Computed values

Formula; Space group; Theory; Remark; Result; measured
PdAu2In3; Cmmm; PET-OMAD-S (machine-learned potential); "doubtful: it relaxed to a cell whose proportions differ from the given one's by over 8%; without LO-TO splitting"; highest Γ-point phonon frequency 195 1/cm; -
BaSrRu2O6; Amm2; SevenNet-l3i5 (machine-learned potential); -; "G_VRH 61.83 GPa; VRH Young's modulus 161.4 GPa"; -
NbW3S2Se6; Cm; PBE+D3(BJ); -; "a-axis lattice constant 25.68 Å; lattice parameter b 3.284 Å; unit-cell parameter c 5.685 Å; ρ_calc 8.391 g cm⁻³; mean nearest-neighbour distance 2.480 Å; conventional unit cell angle β 102.6 deg"; -
alpha-CsCl; -; PBEsol; -; "a-axis lattice constant 4.071 Å; ρ_calc 4.143 g cm⁻³; mean nearest-neighbour distance 3.526 Å; shortest Cl–neighbor distance in the first coordination shell 3.526 Å; longest Cl–X distance (X = first-shell neighbor) 3.526 Å"; a = 4.11 Å (CsCl type, 298 K), density = 3.991 g/cm³ (CsCl type, 286 K, X-ray density)